First-principles data

| crystal | symmetry | system | theory | remark | result |
|---|---|---|---|---|---|
| CsPbInCl6 | P312 | - | PET-OMat-S (machine-learned potential) | - | arithmetic mean of the Voigt and Reuss shear moduli 3.92 GPa; aggregate Young's modulus Y (VRH) 10.58 GPa; C11 22.45 GPa; C12 15.22 GPa; C13 7.99 GPa; C33 11.14 GPa |
| Ti6PdAu | Pm-3 | substitutional Zn on the Pd site, 1 in 4 | LDA | - | electronic density of states near the Fermi level (within about 0.4 eV) 1.233 states/eV per atom |
| BaCuSi | P-6m2 | - | r²SCAN | - | a 4.154 angstrom; c-axis length 5.043 angstrom; mass density 5.044 g/cm^3; ⟨dNN⟩ 2.759 angstrom; min. internuclear distance 2.399 angstrom |
| Tl2PdClBr3 | Amm2 | - | HSE06 | doubtful | theoretical widest DOS gap near the Fermi level EF 1.760 eV |
| K2HfPoO6 | Fm-3m | neutral K vacancy, 30-atom cell, from the pure elements | AM05 | doubtful: it includes the strain energy of another functional's geometry | energy of formation 4.46 eV |
| WCrFeAl | F-43m | - | HSEsol | - | magnetic moment per atom 0.25 μB/atom |
| Cd2Zn2S3Te | R3m | - | GGA-PBEsol | - | bulk modulus B0 59 GPa |
| spinel MgSc2Se4 | - | - | GGA-PBEsol | doubtful | average high-frequency dielectric constant 7.792; direction-averaged n(0) 2.791 |
| Pd2TeSe6 | P-31m | - | r²SCAN | - | electronic density of states near the Fermi level (within about 0.2 eV) 0.432 states/eV per atom |
| SrMg3Cu8 | P3m1 | - | r2SCAN+rVV10 | - | electronic density of states near the Fermi level (within about 0.4 eV) 0.335 states/eV per atom |
| RaCrS2 | - | (001) surface slab, about 9 Å thick (on the ordered crystal's own axes), with Te for the outermost S | LDA | - | vacuum work function 4.47 eV |
| LaPd2SbP(100) surface | P4/nmm | 6.7 Å film | r²SCAN | doubtful | electronic density of states near the Fermi level (within about 0.2 eV) 0.420 states/eV per atom |
| SrRhAuGa2 | P4/nmm | neutral Ga-on-Sr antisite, 30-atom cell | r²SCAN | - | electronic density of states near the Fermi level (within about 0.4 eV) 0.399 states/eV per atom |
| Mn2ZrCSi | Cmcm | - | r²SCAN | - | electronic density of states near the Fermi level (within about 0.4 eV) 0.543 states/eV per atom; spin polarization near EF 6.03 %; largest local magnetic moment (spin contribution) 1.580 Bohr magnetons |
| Cs2K2OsO4(010) surface | C2/m | 9.6 Å film | HISS | - | theoretical VBM–CBM gap 1.89 eV |
| In8Te3Se2S3 | Cm | - | optB88-vdW | - | electronic density of states near the Fermi level (within about 0.4 eV) 0.401 states/eV per atom |